Simulation summary

- tetragonal Lu₂Au₂Sn [P4₂/mnm, No. 136]: DFT-r2SCAN average QTAIM charge of Lu 1.71 e, average QTAIM charge of Au -1.51 e, average QTAIM charge of Sn -0.40 e
- tetragonal BaPdZnGe₂ [I4̄m2, No. 119]: DFT-r2SCAN (remark: metallic, and in good metals electrons carry most of the heat) K/μ 2.09, P-wave velocity V_P 3.99 km s⁻¹, transverse wave speed c_T 2.16 km s⁻¹, Debye-averaged speed of sound 2.41 km s⁻¹, T_Debye 258 K, minimum phonon thermal conductivity 0.60 W/(m·K)
- orthorhombic Y₂RhIrGa [Imm2, No. 44]: DFT-r2SCAN ε″ (interband, 0.5 eV) 66, ε″ (interband, 0.75 eV) 44, ε″ (interband, 1 eV) 27, ε″ (interband, 1.25 eV) 19, ε″ (interband, 1.5 eV) 19, ε″ (interband, 2 eV) 12
- anti-B-sesquioxide-type magnesium nitride: DFT-r2SCAN average Bader volume of Mg 5.2 Å³, average Bader volume of N 21.0 Å³